compound, case, functional, remark, result
Ga-Zn-O in the amorphous phase (Ga:Zn at. ratio 1:2), "Ga atom (bonded to 4 O; 3.78 Å from the defect) at an O vacancy holding two H (charge +2; as one H on metal and a hydroxyl; the missing O was bonded to 4 Zn; nearest metals Zn at 1.8 Å, Zn at 1.9 Å, Zn at 2.1 Å, Zn at 2.4 Å and Zn at 3.4 Å)", DFT-r2SCAN, "not checked against measurements; a learned potential made the glass; without the cell's charged background, about 0.2 eV higher per unit of positive charge; with the core hole its sign may differ", initial-state Ga 1s core-level shift (CLS) from the mean Ga binding energy in the defect-free film -0.31 eV; initial-state Ga 1s core-level binding energy shift relative to the same atom in the defect-free structure -0.28 eV
Ga-Zn-O in the amorphous phase (Ga:Zn at. ratio 2:1), "Ga atom (bonded to 4 O; 3.96 Å from the defect) at an O vacancy (charge 0; the missing O was bonded to 3 Ga; nearest metals Ga at 1.4 Å, Ga at 1.9 Å, Ga at 2.7 Å, Zn at 3.2 Å and Ga at 3.5 Å)", DFT-r2SCAN, not checked against measurements; a learned potential made the glass; with the core hole its sign may differ, initial-state Ga 1s core-level shift (CLS) from the mean Ga binding energy in the defect-free film -0.36 eV; initial-state Ga 1s core-level binding energy shift relative to the same atom in the defect-free structure -0.50 eV
In-Ga-O in the amorphous phase (In:Ga at. ratio 1:2), "Ga atom (bonded to 4 O; 2.83 Å from the defect) at interstitial H (charge +1; as a hydroxyl; nearest metals Ga at 2.5 Å, In at 2.6 Å, Ga at 2.7 Å, Ga at 2.8 Å and In at 3.2 Å)", DFT-r2SCAN, "not checked against measurements; a learned potential made the glass; without the cell's charged background, about 0.2 eV higher per unit of positive charge; with the core hole its sign may differ", initial-state Ga 1s core-level shift (CLS) from the mean Ga binding energy in the defect-free film 0.51 eV; initial-state Ga 1s core-level binding energy shift relative to the same atom in the defect-free structure 0.13 eV
Ga-Zn-O in the amorphous phase (Ga:Zn at. ratio 1:1), "Ga atom (bonded to 4 O; 3.40 Å from the defect) at an O vacancy with one H 2.4 Å away (charge -1; as H on metal; the missing O was bonded to 1 Ga and 2 Zn; the metals nearest to the vacant site are Ga at 1.4 Å, Zn at 1.6 Å, Zn at 1.7 Å, Ga at 3.3 Å and Ga at 3.4 Å)", DFT-r2SCAN, "not checked against measurements; a learned potential made the glass; metals trap two of the electrons; without the cell's charged background, about 0.2 eV higher per unit of positive charge; with the core hole its sign may differ", initial-state Ga 1s core-level shift (CLS) from the mean Ga binding energy in the defect-free film 0.05 eV; initial-state Ga 1s core-level binding energy shift relative to the same atom in the defect-free structure -0.04 eV
amorphous In-Ga-Zn oxide (In:Ga:Zn = 1:4:1), "Ga atom (bonded to 5 O; 3.78 Å from the defect) at interstitial H (charge -1; as H on metal; nearest metals Ga at 1.7 Å, Zn at 1.9 Å, Zn at 2.6 Å, Ga at 3.1 Å and Ga at 3.3 Å)", DFT-r2SCAN, "not checked against measurements; a learned potential made the glass; usually not the lowest form at this charge; without the cell's charged background, about 0.2 eV higher per unit of positive charge; with the core hole its sign may differ", initial-state Ga 1s core-level shift (CLS) from the mean Ga binding energy in the defect-free film -0.42 eV; initial-state Ga 1s core-level binding energy shift relative to the same atom in the defect-free structure -0.41 eV
amorphous oxide with a metal composition of In:Ga:Zn = 1:1:2, "Ga atom (bonded to 4 O and 1 H; to 4 O without the defect; 1.73 Å from the defect) at interstitial H (charge -1; as H on metal; nearest metals Zn at 1.6 Å, Ga at 1.7 Å, Ga at 3.5 Å, In at 3.5 Å and In at 3.6 Å)", DFT-r2SCAN, "not checked against measurements; a learned potential made the glass; usually not the lowest form at this charge; without the cell's charged background, about 0.2 eV higher per unit of positive charge; with the core hole its sign may differ", initial-state Ga 1s core-level shift (CLS) from the mean Ga binding energy in the defect-free film 0.01 eV; initial-state Ga 1s core-level binding energy shift relative to the same atom in the defect-free structure -0.35 eV
underdense amorphous InGaZnO₄ of density 4.75 g/cm³, "Ga atom (bonded to 4 O; 3.90 Å from the defect) at interstitial H (charge -1; as a hydroxyl; nearest metals In at 2.5 Å, Zn at 2.7 Å, Zn at 2.7 Å, In at 3.6 Å and Ga at 3.6 Å)", DFT-r2SCAN, "not checked against measurements; a learned potential made the glass; metals trap two of the electrons, and in HSE06 such forms are almost never as stable as charge +1; without the cell's charged background, about 0.2 eV higher per unit of positive charge; with the core hole its sign may differ", initial-state Ga 1s core-level shift (CLS) from the mean Ga binding energy in the defect-free film 0.23 eV; initial-state Ga 1s core-level binding energy shift relative to the same atom in the defect-free structure -0.03 eV
amorphous oxide with a metal composition of In:Ga:Zn = 3:2:1, "Ga atom (bonded to 4 O; to 5 O without the defect; 2.30 Å from the defect) at an O vacancy (charge +2; the missing O was bonded to 1 In and 2 Ga; nearest metals In at 2.3 Å, Ga at 2.3 Å, Ga at 2.4 Å, In at 2.9 Å and In at 3.4 Å)", DFT-r2SCAN, "not checked against measurements; a learned potential made the glass; includes a lasting rearrangement of the glass; without the cell's charged background, about 0.2 eV higher per unit of positive charge; with the core hole its sign may differ", initial-state Ga 1s core-level shift (CLS) from the mean Ga binding energy in the defect-free film 0.36 eV; initial-state Ga 1s core-level binding energy shift relative to the same atom in the defect-free structure 0.46 eV
In-Ga-O in the amorphous phase (In:Ga at. ratio 3:1), "Ga atom (bonded to 5 O; 3.46 Å from the defect) at an O vacancy with one H 3.2 Å away (charge -1; as H on metal; the missing O was bonded to 4 In; the metals nearest to the vacant site are In at 1.8 Å, In at 1.8 Å, In at 2.4 Å, In at 3.8 Å and In at 3.8 Å)", DFT-r2SCAN, "not checked against measurements; a learned potential made the glass; metals trap two of the electrons, and in HSE06 such forms are almost never as stable as charge +1; without the cell's charged background, about 0.2 eV higher per unit of positive charge; with the core hole its sign may differ", initial-state Ga 1s core-level shift (CLS) from the mean Ga binding energy in the defect-free film 0.08 eV; initial-state Ga 1s core-level binding energy shift relative to the same atom in the defect-free structure -0.10 eV
In-Ga-O in the amorphous phase (In:Ga at. ratio 2:1), "Ga atom (neighbours O at 1.82, 1.87, 1.95, 2.12 and 2.19 Å; nearest metal In at 3.06 Å), defect-free, melt-quenched sample 3", DFT-r2SCAN, not checked against measurements; a learned potential made the glass, initial-state Ga 1s core-level shift (CLS) from the mean Ga binding energy in the defect-free film -0.01 eV
In-Ga-O in the amorphous phase (In:Ga at. ratio 1:5), "Ga atom (with a share of the trapped electrons; neighbours O at 1.89, 1.91 and 1.94 Å; nearest metal Ga at 2.41 Å; 4.45 Å from the defect) at interstitial H (charge -1; as a hydroxyl; nearest metals Ga at 2.3 Å, Ga at 2.5 Å, Ga at 2.6 Å, Ga at 2.7 Å and Ga at 2.7 Å)", DFT-r2SCAN, "not checked against measurements; a learned potential made the glass; metals trap two of the electrons, and in HSE06 such forms are almost never as stable as charge +1; includes a lasting rearrangement of the glass; without the cell's charged background, about 0.2 eV higher per unit of positive charge; with the core hole its sign may differ", initial-state Ga 1s core-level shift (CLS) from the mean Ga binding energy in the defect-free film -0.28 eV; initial-state Ga 1s core-level binding energy shift relative to the same atom in the defect-free structure -0.44 eV
amorphous Ga-Zn oxide (Ga:Zn = 1:5), "Ga atom (bonded to 4 O; 2.53 Å from the defect) at interstitial H (charge +1; as a hydroxyl; nearest metals Zn at 2.5 Å, Ga at 2.5 Å, Zn at 2.5 Å, Zn at 2.6 Å and Zn at 2.7 Å)", DFT-r2SCAN, "not checked against measurements; a learned potential made the glass; without the cell's charged background, about 0.2 eV higher per unit of positive charge; with the core hole its sign may differ", initial-state Ga 1s core-level shift (CLS) from the mean Ga binding energy in the defect-free film 0.12 eV; initial-state Ga 1s core-level binding energy shift relative to the same atom in the defect-free structure 0.11 eV
amorphous oxide with a metal composition of In:Ga:Zn = 1:2:1, "Ga atom (bonded to 5 O; 3.89 Å from the defect) at an O vacancy (charge +2; the missing O was bonded to 2 Ga and 1 Zn; nearest metals Ga at 1.9 Å, Zn at 2.3 Å, Ga at 2.6 Å, Zn at 3.2 Å and Zn at 3.2 Å)", DFT-r2SCAN, "not checked against measurements; a learned potential made the glass; without the cell's charged background, about 0.2 eV higher per unit of positive charge; with the core hole its sign may differ", initial-state Ga 1s core-level shift (CLS) from the mean Ga binding energy in the defect-free film -0.17 eV; initial-state Ga 1s core-level binding energy shift relative to the same atom in the defect-free structure -0.24 eV
amorphous oxide with a metal composition of In:Ga:Zn = 3:1:1, "Ga atom (bonded to 4 O; 3.27 Å from the defect) at interstitial H (charge -1; as H on metal; nearest metals In at 1.9 Å, In at 1.9 Å, Ga at 3.2 Å, Ga at 3.3 Å and Ga at 3.3 Å)", DFT-r2SCAN, "not checked against measurements; a learned potential made the glass; usually not the lowest form at this charge; without the cell's charged background, about 0.2 eV higher per unit of positive charge; with the core hole its sign may differ", initial-state Ga 1s core-level shift (CLS) from the mean Ga binding energy in the defect-free film 0.02 eV; initial-state Ga 1s core-level binding energy shift relative to the same atom in the defect-free structure -0.18 eV
amorphous oxide with a metal composition of In:Ga:Zn = 4:1:1, "Ga atom (bonded to 4 O; 3.30 Å from the defect) at interstitial H (charge -1; as a hydroxyl; nearest metals In at 2.6 Å, In at 2.7 Å, In at 2.7 Å, In at 3.0 Å and In at 3.1 Å)", DFT-r2SCAN, "not checked against measurements; a learned potential made the glass; it may ionize in a larger cell; metals trap two of the electrons, and in HSE06 such forms are almost never as stable as charge +1; without the cell's charged background, about 0.2 eV higher per unit of positive charge; with the core hole its sign may differ", initial-state Ga 1s core-level shift (CLS) from the mean Ga binding energy in the defect-free film -0.20 eV; initial-state Ga 1s core-level binding energy shift relative to the same atom in the defect-free structure -0.08 eV
amorphous oxide with a metal composition of In:Ga:Zn = 5:1:6, "Ga atom (bonded to 5 O; to 4 O without the defect; 3.46 Å from the defect) at an O vacancy holding one H (charge -1; as H on metal; the missing O was bonded to 4 Zn; nearest metals Zn at 1.8 Å, Zn at 1.9 Å, Zn at 2.1 Å, Zn at 2.1 Å and Ga at 3.5 Å)", DFT-r2SCAN, "not checked against measurements; a learned potential made the glass; it may ionize in a larger cell; metals trap two of the electrons, and in HSE06 such forms are almost never as stable as charge +1; without the cell's charged background, about 0.2 eV higher per unit of positive charge; with the core hole its sign may differ", initial-state Ga 1s core-level shift (CLS) from the mean Ga binding energy in the defect-free film -0.31 eV; initial-state Ga 1s core-level binding energy shift relative to the same atom in the defect-free structure -0.13 eV